| Compound | Space group | Case | Theory | Remark | Surface energy [J/m²] |
|---|---|---|---|---|---|
| ThCu2Ge2 | I4/mmm, #139 | (103) surface | r2SCAN meta-GGA | - | 0.9 |
| Co4AlGe3 | R3 | (21-31) surface | DFT (PBEsol) | - | 2.0 |
| TiRh4 | I4/m, #87 | (121) surface | r2SCAN meta-GGA | - | 2.2 |
| Ag2HgSnTe4 | I-42m, #121 | (001) surface | r2SCAN+rVV10 | - | 0.3 |
| Mg12CdZn23O36 | Cm, #8 | (001) surface | r2SCAN meta-GGA | - | 1.1 |
| Cd2GaBi5 | Cm | (31-2) surface | r2SCAN+rVV10 | - | 0.5 |
| SrV2O5 | Pmmn | (101) surface | r2SCAN+U | - | 0.8 |
| La3Au3Sb4 | I-43d, #220 | (411) surface | r2SCAN meta-GGA | - | 0.9 |
| Zn12SnGe5O24 | P1 | (10-1) surface | r2SCAN meta-GGA | - | 1.0 |
| Sr3Al3N5 | P-1, #2 | (10-1) surface | r2SCAN meta-GGA | - | 0.9 |
| RbK3Li12Si4O16 | I4/m | (130) surface | DFT (PBEsol) | - | 0.7 |
| MnPtAl | P63/mmc, #194 | (10-12) surface | r2SCAN meta-GGA | - | 1.6 |
| SmAgAs2 | Pnma, #62 | (211) surface | r2SCAN meta-GGA | - | 1.0 |
| Zr4CuAl | I422 | (001) surface | r2SCAN meta-GGA | - | 1.8 |
| Ba4Nb4O11 | P4/mmm, #123 | (001) surface | r2SCAN meta-GGA | - | 1.1 |
| LiPdSb | P63/mmc, #194 | (10-13) surface | r2SCAN meta-GGA | - | 0.6 |
| Zr5Sn3Se | P63/mcm, #193 | (10-12) surface | r2SCAN meta-GGA | - | 1.4 |
| SrGa2As2 | P2/m, #10 | (110) surface | r2SCAN+rVV10 | - | 0.8 |
| Sr5Ca3Si4 | Pm, #6 | (102) surface | r2SCAN meta-GGA | may be polar | 0.8 |
| Zr3Ta2Ga3 | P63/mcm | (11-22) surface | r2SCAN+rVV10 | - | 2.4 |
| Ca3AuSn3 | Imm2, #44 | (101) surface | r2SCAN meta-GGA | - | 0.8 |
| CeSiO | R-3m | (10-14) surface | r2SCAN meta-GGA | - | 0.8 |
| NbNiB3 | Cmcm, #63 | (131) surface, spin-restricted | DFT (PBEsol) | - | 2.2 |
| Pt12Si5 | I4/m | (110) surface | r2SCAN meta-GGA | - | 1.3 |